DFT results

HSE06 hybrid DFT predicts that Cr3Ge (Fm-3m) (+1% biaxial strain in the (111) plane, other dimensions held) has a calculated bandgap energy of 0.0 eV. Measurements on unstrained Cr3Ge (A15, Pm-3n) find a band gap of 0 eV (a metal, no gap).
rMS-RPBEl predicts that CoIrNi4Zn2C2 (I4/mmm) has a calculated bandgap energy of 0.0 eV.
HSE06 hybrid DFT gives Ge (R-3m) a calculated bandgap energy of 0.0 eV.
DFT-LDA gives RhIn (C2/m) a calculated bandgap energy of 0.0 eV.
HSE03 gives VWS2Se2 (P-3m1) a calculated bandgap energy of 0.0 eV.
revPBE0 gives BeAs2 (C2/c) (at 12 GPa) a calculated bandgap energy of 1.6 eV.
rMGGAC predicts that Nb2CrFe3 (P63/mmc) (+2.4% uniaxial strain along [0001]) (remark: doubtful) has a calculated bandgap energy of 0.0 eV.
DFT-LDA predicts that ZrTaSTe3 (P3m1) (+3% biaxial strain in the (0001) plane) has a calculated bandgap energy of 0.0 eV.
AM05 predicts that ScSbS (P4/nmm) (+3% uniaxial strain along [001]) has a calculated bandgap energy of 0.0 eV.
BEEF-vdW predicts that UCu2P2O10 (C2/m) (+3% biaxial strain in the (010) plane) has a calculated bandgap energy of 0.7 eV.
revTPSS predicts that Mg3NbAu4 (P4/mmm) (+2% biaxial strain in the (001) plane) has a calculated bandgap energy of 0.0 eV.
HSE06 hybrid DFT predicts that Pd3Se4 (C2/m) (-1% uniaxial strain along [100]) has a calculated bandgap energy of 0.0 eV.